Co5NiAg2 [Cm], neutral Co vacancy (site 2 of 5), 24-atom cell by HSE03 -> density of states N(E) averaged over approximately EF ± 0.4 eV 0.318 states/eV per atom, spin polarization near the Fermi level -31.14 %, net spin magnetic moment per cell 30.54 Bohr magnetons, highest spin moment of any atom 2.201 Bohr magnetons
AlW6Ta [P4/mmm, No. 123] by DFT (PBEsol) -> density of states N(E) averaged over approximately EF ± 0.4 eV 0.696 states/eV per atom